compound	symmetry	method	remark	enthalpy of mixing ΔH_mix from the P4/mbm end members Hf2NbGe2 and Hf2VGe2 [meV/atom]
tetragonal Ge4Hf4NbV	#83	LDA	doubtful: it includes the strain energy of another functional's geometry	4.674